Within r2SCAN, averaged at 300 K, BeGa₂O₄ [I4̄2d, no. 122] is found to have a direction-averaged hole mass of 4.76 m0.